Computed values

Formula	Space group	Functional	Shear modulus (Hill average) [GPa]	Young's modulus (Hill average) [GPa]	Highest zone-centre vibration of the computed cell [cm⁻¹]	Energy of mixing from Cd2Hg2S3Se and Zn2Hg2S3Se in the Pmm2 structure [meV/atom]	Poisson's ratio (Hill average)	Longitudinal speed of sound in a polycrystal [km/s]
orthorhombic ZnCdHg2S3Se	No. 25	DFT-PBE	18.13	48.78	283.5	3.948	0.345	3.548